Compound & Symmetry & Case & Theory & Mean outward displacement of first-shell atoms from the defect site [Å] & Largest displacement of a host atom [Å] \\
\hline
titanium gold antimonide Ti$_{10}$AuSb$_{5}$ & C2, monoclinic & neutral Sb-site vacancy (next to 10 Ti), 32 atoms per supercell & r2SCAN & -0.113 & 0.356 \\